{"compound": "NbSbO4", "space_group": "Pna21, orthorhombic", "system": "Sn at the Sb position (Sn(Sb))", "method": "r²SCAN with HSE06 band edges", "remark": "further charges may be stable", "zero-phonon line (ZPL) for electron capture at q = 0 [eV]": 2.35, "lattice relaxation energy for electron capture by the 0 charge state [eV]": 1.00, "mean phonon energy ħω for electron capture at q = 0 [meV]": 56, "lower bound on the electron–phonon coupling strength (Huang–Rhys S) for electron capture at defect charge 0": 17.8, "classical barrier height Eb for radiationless electron capture at defect charge 0 [eV]": 0.45, "free-to-bound emission peak (radiative electron capture, initial q = 0) [eV]": 1.35}
{"compound": "LiMg2RuH7", "space_group": "P63/mmc, hexagonal", "system": "Mg antisite on the Ru site (Mg(Ru))", "method": "r²SCAN with HSE06 band edges", "zero-phonon line (ZPL) for electron capture at q = +1 [eV]": 2.28, "lattice relaxation energy for electron capture by the +1 charge state [eV]": 1.54, "mean phonon energy ħω for electron capture at q = +1 [meV]": 103, "classical barrier height Eb for radiationless electron capture at defect charge +1 [eV]": 0.09}